At the r2SCAN+rVV10 level, the 237Np Mössbauer resonance in K3NaNp3Se8 [R-3m, no. 166] shows a Np isomer shift δ (vs. NpAl2) of 1 mm/s.

At the r2SCAN+rVV10 level, CsTlHfBr6 [P-31c] shows a bromine 4p occupation number per atom of 5.4 and a normalized first moment of the occupied Br 4p projected density of states about the VBM of -1.44 eV.